When MgMnCrS<sub>4</sub> in #15 is calculated with DFT (r2SCAN), the modulus of elasticity in shear is 28.7 GPa, the modulus of elasticity is 77.0 GPa, the lateral contraction ratio ν is 0.34, the crystallographic density D<sub>x</sub> is 3.23 g/cm^3, the bulk modulus of elasticity is 79.4 GPa and the elastic anisotropy (universal index) is 1.2.
We ran hybrid DFT (HSE06) on TlCrBr3 in Pm-3m and found that its max abs(m) in Cr atomic spheres is 3.67 μ_B.